DFT results

Within MACE-MPA-0 (machine-learned potential), CGe3Pb2 in #156 is found to have a V/N of 24.8 Å3/atom.
HfPtNi2Al4 in R3m was studied in SevenNet-0 (machine-learned potential), where its incompressibility equals 126 GPa.
AlCo2Sn2 in #164 (+2% biaxial strain in the (10-10) plane) was studied in BLYP, where its V/N equals 17.8 Å3/atom.
SrZnSi in P-6m2 was studied in PBEsol+SOC, where its density of states within about 0.2 eV of the Fermi energy equals 0.378 states/eV per atom.